First-principles data

According to a mean-field microkinetic model on optB88-vdW//rev-vdW-DF2 (worse than guessing on published processes), AB-type thermal ALD of Rh on Rh(111) (A = Rh(EtCp)(chd), B = CH3CH(CH3)OH) (doses: 10 Pa for 2 s then 100 Pa for 10 s, with 5 s purges, chd: 1,3-cyclohexadiene) (remark: this model missed its lab check; the model has no sink for the precursor's carbon, so any that stays limits growth; no growth of Rh, with solid C favoured; that may be false, as this functional puts deposition too far uphill) has a net Rh loading per cycle at T = 100 °C of 0.00 atoms/nm², a net Rh loading per cycle at T = 200 °C of 0.00 atoms/nm², a net Rh loading per cycle at T = 300 °C of 0.00 atoms/nm² and a net Rh loading per cycle at T = 400 °C of 0.00 atoms/nm².